First-principles data

Al2GaP2Sb [I-4m2, #119], (100) face, d_slab = 4.0 Å; WC; calculated bandgap 1.22 eV